HSE06+D3(BJ) gives a substitutional antimony impurity at the selenium site (Sb_Se) (site 3 of 3) in Hf2SSe5Sn [Cm] (1 in 30) (remark: doubtful) a calculated largest eigenvalue gap in the neighborhood of the Fermi level of 0.217 eV and a calculated gap between the highest occupied and lowest unoccupied levels of 0.000 eV.
DFT-PBEsol gives a (100) film of La2Ru2Ga2C (about 13 Å thick (on the ordered crystal's own axes)) a cell parameter a of 4.252 Å, a length of lattice vector b of 7.354 Å, a nearest-neighbor distance averaged over all atoms of 2.278 Å and a vertical distance between the top and bottom atoms of 11.49 Å.
PET-MAD-S 1.6 (machine-learned potential) gives SrAu2SnSeS3 [P1] (remark: doubtful: the cell and its end members may not have kept one structure) a ΔH_mix relative to SrAu2SnSe4 (I222) and SrAu2SnS4 (I222) of 0.171 meV per atom.
PET-MAD-S 1.6 (machine-learned potential) gives Mg2SiSnSr [I4mm] a lowest q = 0 optical phonon frequency ν_opt (minus sign if imaginary) of 98.31 cm^-1.
DFT-PBEsol gives CoCuPt2 [R-3m] a magnetic moment per atom of 0.6 Bohr magnetons per atom.
SCAN+rVV10 predicts that a neutral antimony antisite on the gallium site (Sb_Ga) (site 2 of 4) in AsGa7Sb6 [Imm2] (28-atom cell, from the pure elements) (remark: doubtful: it includes the strain energy of another functional's geometry) has a defect formation enthalpy ΔHf of 1.8 eV.
optB88-vdW predicts that the (0001) face of D024 Pt3Ti [P6_3/mmc] (4.5 Å film) has an electronic density of states near the Fermi level (within about 0.2 eV) of 1.247 states/eV per atom.
SOGGA predicts that the (110) face of C2Hf3N3Zr2 [I4mm] (6.8 Å film) has a WF of 2.7 eV.
DFT-r2SCAN gives a substitutional mercury impurity at the aluminum site (Hg_Al) in ordered In0.4Ga0.2Al0.4As [I-4m2] (1 in 6) a cell parameter a of 4.149 Å, a lattice constant c of 29.39 Å, an average bond length at the dopant site (4 nearest neighbors) of 2.632 Å and a per-atom volume change ΔV/V0 of 1.353 %.
DFT-PBEsol predicts that a substitutional molybdenum impurity at the copper site (Mo_Cu) in orthorhombic CuO2Sr (1 in 8) has an electronic density of states near the Fermi level (within about 0.4 eV) of 0.222 states/eV per atom and a maximum site-projected spin moment of 0.135 Bohr magnetons.
SevenNet-0 (machine-learned potential) gives the (110) face of ordered Hg0.5Zn0.5Te [I-42d] (8.9 Å film) a specific surface energy of 0.1 J m⁻².
DFT-PBEsol predicts that LiO6Si2Ti [C2/c] has a ΔHf of -2.8 eV atom⁻¹.